{"formula": "aluminum nitride", "case": "complex formed by titanium replacing aluminum and scandium replacing aluminum (Ti_Al–Sc_Al), charge 0, spin 1/2, about Cs symmetry, nucleus: Al with 4 N at 1.87 to 1.90 Å, 3.16 Å from the atom with the most spin, mean of 2 alike", "xc": "DD-PBE0 on HSE06 geometries", "²⁷Al nuclear quadrupole coupling constant (NQCC) [MHz]": 1.78, "N↑ − N↓ in the atom's Voronoi cell [electrons]": 0.004}
{"formula": "α-alumina", "case": "complex formed by silicon replacing aluminum and carbon replacing aluminum (Si_Al–C_Al), charge -1, spin 1/2, about C1 symmetry, nucleus: Al with 6 O at 1.83 to 2.10 Å, 3.13 Å from the atom with the most spin", "xc": "r2SCAN on HSE06 geometries", "²⁷Al nuclear quadrupole coupling constant (NQCC) [MHz]": 4.82, "N↑ − N↓ in the atom's Voronoi cell [electrons]": 0.005}